DFT results

| Compound | Space group | Case | Method | Remark | Result |
|---|---|---|---|---|---|
| KFr3Br3Cl | #38 | - | HSE06 | - | bulk elastic modulus 11 GPa |
| Pd2PtFe | #123 | v_Pt^{0} defect, 32-atom simulation cell | PBEsol | - | mean outward relaxation of the nearest neighbours around the defect -0.050 Å; maximum change in position of a host atom 0.077 Å |
| TiPt2CuAl2 | P2/m | Fe substituting for Pt (12-fold site), 1 in 12 | PBEsol | doubtful | total magnetic moment per cell 2.562 Bohr magnetons |
| Ta6VRu | I4/mmm | - | r2SCAN+rVV10 | - | average DOS within approximately ±0.4 eV of the Fermi level 0.932 states/eV per atom |
| tilasite (MgCaAsO4F) | - | Ge_As defect, 1-in-4 replacement | LDA | doubtful: it includes the strain energy of another functional's geometry | substitution energy 1.83 eV |
| YPt2In | P21/m | - | MS-B86bl | doubtful | average DOS within approximately ±0.2 eV of the Fermi level 0.504 states/eV per atom |
| MgBaAsF(100) | #129 | 10.9 Å thick | r2SCAN | - | IP 3.83 eV |
| Sn3Ge2Si3 | #25 | Ge_Sn^{0} defect (site 2 of 3), 32-atom simulation cell | HSE06 | - | calculated occupied-unoccupied gap 0.078 eV |
| Pd2NpGe2(100) | #139 | 8.2 Å thick | LDA | - | surface formation energy 1.66 J/m² |
| Al2Ga5P5As2 | #8 | v_Ga^{0} defect (site 5 of 5), 28-atom simulation cell | r2SCAN | - | mean outward relaxation of the nearest neighbours around the defect -0.048 Å; maximum change in position of a host atom 0.131 Å |
| Zr6CO2 | P-31m | (10-10) surface, 9.7 Å film | r2SCAN | - | average DOS within approximately ±0.2 eV of the Fermi level 0.794 states/eV per atom |
| SrCaMo2O8 | I-4m2 | W substituting for Mo (site 1 of 2), 1 in 8 | r2SCAN | doubtful: two programs disagree under PBEsol | substitution energy -0.66 eV |
| LaSrSi3 | #63 | - | PET-MAD-S 1.6 (machine-learned potential) | - | V/N 23.7 Å³/atom |
| Zn8RhMg3 | #160 | Sn_Zn defect (site 3 of 4), doped with 12.5% tin | LDA | doubtful | average DOS within approximately ±0.4 eV of the Fermi level 0.296 states/eV per atom |
| Ga2TeSe | #156 | two-dimensional (2D) nanosheet, 2-layer | PBE0@PBE | doubtful | IP 5.55 eV |
| Be2Ge2PSb3 | #5 | - | r2SCAN | - | V/N 23.2 Å³/atom |